Computed values

SevenNet-l3i5 (machine-learned potential) gives B4 Mg11 Mn1 N12 (space group Amm2) (well-separated dopants) (remark: doubtful: the cell, or its vacuum, may be too small for this result) a defect–defect interaction energy (negative if attractive) of 0.119 eV. r2SCAN meta-GGA gives Cr1 Fe8 Ge3 (space group P-1) (pair in the middle configuration) (remark: doubtful: it includes the strain energy of another functional's geometry) a defect–defect interaction energy (negative if attractive) of 0.037 eV. HSE06 hybrid DFT predicts that Rh6 Ta1 Ti9 (space group Cm) (well-separated dopants) (remark: doubtful: it includes the strain energy of another functional's geometry) has a defect–defect interaction energy (negative if attractive) of -0.778 eV. PET-OMAD-S (machine-learned potential) predicts that Ag4 Ge2 Hg2 P1 S7 (space group C2) (pair in the middle configuration) has a defect–defect interaction energy (negative if attractive) of 0.137 eV. MACE-MPA-0 (machine-learned potential) gives Hf4PtAu7Al4 (space group Imm2) (middle pair) a defect–defect interaction energy (negative if attractive) of -0.048 eV. PET-OMAD-S (machine-learned potential) gives Al4 C4 Pb1 V7 (space group Cm) (close dopant pair) a defect–defect interaction energy (negative if attractive) of -1.888 eV. HSE06 hybrid DFT predicts that Mg3 Mn1 Sc5 Si6 (space group Amm2) (close dopant pair) (remark: doubtful: it includes the strain energy of another functional's geometry) has a defect–defect interaction energy (negative if attractive) of -0.089 eV. DFT (PBEsol) predicts that C7 N1 Ta4 Ti4 (space group Fdd2) (well-separated dopants) (remark: doubtful) has a defect–defect interaction energy (negative if attractive) of 0.107 eV. DFT (PBEsol) gives In2Al6SnSb7 (space group C2) (close pair) a defect–defect interaction energy (negative if attractive) of -0.012 eV. rMS-RPBEl predicts that Al7GeC4O4 (space group Cm) (close pair) (remark: doubtful: it includes the strain energy of another functional's geometry) has a defect–defect interaction energy (negative if attractive) of -0.822 eV. PET-OMAD-S (machine-learned potential) gives HfIn7Bi8 (space group C2) (far pair) a defect–defect interaction energy (negative if attractive) of -0.103 eV. DFT (PBEsol) gives Be6 Br1 Cd2 Te11 Zn4 (space group P3m1) (well-separated dopants) a defect–defect interaction energy (negative if attractive) of -1.104 eV.